Simulation summary

HSE06 run on Al₄Ga₂N₃P₃ (#156) finished: atomic volume = 15.1 Å³ per atom
r2SCAN run on spinel zinc gallium oxide (#227) finished: atomic volume = 10.4 Å³ per atom
LDA run on PdRu8 (I4/mmm) finished: electronic density of states near the Fermi level (within about 0.2 eV) = 1.072 states/eV per atom
r2SCAN run on GeS₃Sr (#221) finished: formation energy from the elements = -0.90 eV atom⁻¹
r2SCAN run on Ag₂CoSc₃ (#65), +2.4% biaxial strain in the (001) plane finished: maximum distance from Sc to its first-shell neighbors = 3.518 Å, out-of-plane strain ε⊥ for the (001) orientation = -2.701 %
BLYP+D3(BJ) run on orthorhombic zinc silicon nitride finished: calculated Eg = 3.69 eV
AM05 run on hcp elemental tantalum (#194) (remark: doubtful: it includes the strain energy of another functional's geometry) finished: E − E(Pm3̄n) = 255.4 meV/atom
WC run on HgZn4Te5 (R3m), -1% uniaxial strain along [0001] finished: calculated Eg = 0.53 eV
LAK run on Bi₂CoFeO₈ (#65) finished: electronic density of states near the Fermi level (within about 0.4 eV) = 0.240 states/eV per atom, DOS spin polarization near EF = -44.49 %, largest on-site spin moment = 2.726 μ_B
PBEsol+D3 run on S₂Sb₂Te (#139) finished: electronic density of states near the Fermi level (within about 0.2 eV) = 0.326 states/eV per atom
RPA@r²SCAN run on ordered Mg₀.₅Zn₀.₅Pd (#123), P4/mmm order with 33% unlike pairs finished: E − E(Fm3̄m ordering) = 9.407 meV/atom
SevenNet-l3i5 (machine-learned potential) run on B₆Cr₂Sc (#191) finished: lowest optical phonon frequency at Γ (imaginary shown as negative) = -88.74 1/cm
r²SCAN+rVV10 run on Nb2SnReSe8 (Cm), +2.25% uniaxial strain along [010] finished: E(ε) − E(0) = 3.606 meV/atom, uniaxial tensile stress (negative in compression) = 2.251 GPa
rigid-ion Morse (force field) run on Ruddlesden-Popper dibarium stannate, +2% uniaxial strain along [110] finished: E(ε) − E(0) = 3.362 meV/atom, uniaxial tensile stress (negative in compression) = 3.243 GPa
r²SCAN+D3(BJ) run on silver(I) cyanide (AgCN) (#183) (remark: doubtful: it relaxed to a cell whose proportions differ from the given one's by over 8%) finished: atomic volume = 16.7 Å³ per atom
r2SCAN run on GaRu₂Sc₃ (#123), -2% biaxial strain in the (001) plane finished: calculated Eg = 0.00 eV